Task: estimate the v2-sregTM result for Ti2NbSn [Fm-3m].
Answer: DOS near EF (about ±0.4 eV) 0.776 states/eV per atom

Task: estimate the DFT (PBEsol) result for a neutral vacant In site (site 2 of 2) in Mg5AgIn4 [P4/mmm] (40-site supercell, all Δμ = 0 relative to the elemental phases) (remark: doubtful).
Answer: energy of formation 0.85 eV

Q: What does vdW-DF-C09 give for a (101)-oriented surface of Mg4AlSn [P4/mmm] (d_slab = 3.9 Å)?
A: The work function Φ is 3.33 eV.

Task: estimate the mBEEF result for K2CdPbO4 [P2/m].
Answer: formation energy per atom -1.38 eV atom⁻¹

Task: estimate the DFT (r2SCAN) result for a neutral As-on-Nb antisite (site 3 of 5) in TaNb5As2P4 [P1] (48-atom cell, from the pure elements).
Answer: energy of formation 4.29 eV

Task: estimate the DFT (r2SCAN) result for a neutral Ga antisite on the In site in Sc2InGa2N5 [R-3m] (simulation box of 40 atoms).
Answer: computed largest energy gap near the Fermi level 1.377 eV and computed energy of the lowest unoccupied state relative to the highest occupied state 1.377 eV

Task: estimate the DFT (r2SCAN) result for substitutional La on the Ca site in CaGa4 [I4/mmm] (substitution level 1/9).
Answer: DOS near EF (about ±0.4 eV) 0.216 states/eV per atom

Task: estimate the optB88-vdW result for substitutional Sn on the In site in Pd2InSb [P-6m2] (substitution level 1/8) (remark: doubtful: it includes the strain energy of another functional's geometry).
Answer: energy of substitution 0.08 eV